* SiH2OC(CF3)(CHC(CF3)(O)) adsorbed on Rh(100): rev-vdW-DF2 (remark: some starts fell apart, so it may be short-lived) adsorbate Si–H bond length 1.50 Å, longest C-F bond length in the adsorbate 1.36 Å
* wurtzite AlN [P63mc], Zr on Al's site next to Zr on Al's site, in its lowest form at each charge: hybrid DFT (HSE06) (remark: not checked against measurements) defect relaxation volume in charge state -1 at EF = E_VBM 18.7 Å3, relaxation volume in charge state -1 with the Fermi level at the conduction band minimum 11.7 Å3, gradient of formation energy against tensile biaxial strain, (001) plane, charge -1, p-type limit (EF at VBM) -681 meV/%, lowest slope of formation energy vs. tensile strain among defect orientations, uniaxial stress along [100], charge -1, Fermi level at the valence band maximum -273 meV/%, maximum strain derivative of the defect formation energy over orientations, uniaxial tension along [100], charge state -1, Fermi level at the VBM -226 meV/%